We ran HSE06 on r2SCAN geometries on an H atom (neighbours Ga at 1.55 Å (which has 3 O); nearest O at 2.70 and 2.79 Å) at an O vacancy holding two H (charge 0; as two H on metals; the missing O was bonded to 2 Ga and 1 Zn; nearest metals Ga at 1.9 Å, Zn at 2.1 Å, Ga at 2.2 Å, In at 3.4 Å and Ga at 3.7 Å) in a-InGaZnO4 at a low density of 5.24 g/cm³ (remark: such values missed their lab check, which had only other elements; a learned potential made the glass) and found that its NQCC C_Q for ²H is 0.075 MHz and its electric field gradient asymmetry parameter is 0.04.